Se₁₁S (P2, monoclinic), temperature: 600, bands: hse06, carriers: holes, doping: 19 by strained cells' levels (r2SCAN, without spin-orbit coupling) -> hole deformation potential 2.2 eV
GaZnHgCuTe₄ (I4̄, tetragonal), temperature: 600, bands: hse06, carriers: holes, doping: 19 by strained cells' levels (r2SCAN, without spin-orbit coupling) -> hole deformation potential 2.2 eV
Cu7AgP16 (P1), temperature: 600, bands: hse06, carriers: holes, doping: 19 by strained cells' levels (r2SCAN, without spin-orbit coupling) -> hole deformation potential 2.7 eV
Zn₂MgSb₃ (P2₁/c, monoclinic), temperature: 600, bands: hse06, carriers: holes, doping: 19 by strained cells' levels (r2SCAN, without spin-orbit coupling) -> hole deformation potential 1.7 eV